SbVSe4 (P-6m2, #187), (0001)-plane biaxial strain: +2% | LDA | density of states within about 0.2 eV of the Fermi level 0.546 states/eV per atom | spin polarisation near the Fermi level -26.51 % | largest spin moment on one atom 1.090 μB
ZrTiC2 (P4/mmm, #123) | PBE | volume 12 Å³ per atom